Task: estimate the DFT-r2SCAN result for Ge at the coincidence interface of Rh(111) with O-terminated α-quartz SiO2(0001) (most stable site, one solute atom per 0.81 nm², matched at 13:4 surface cells, rotated by 13.9°, SiO2 strained by -1.5% and -1.5%) (remark: an idealized interface, with no sites tried inside the SiO2).
Answer: nearest O neighbor distance of the Ge solute 1.76 Å, nearest Rh neighbor distance of the Ge solute 2.29 Å, Bader charge of the germanium solute 1.91 e and Voronoi volume of the Ge solute 10.9 Å^3